DFT results

DFT-r2SCAN predicts that Ru2HfGa (space group P4/mmm, tetragonal) has a g(EF) of 0.50 per eV per atom.

DFT-r2SCAN predicts that L21 TiMnCo2 has a g(EF) of 0.36 per eV per atom.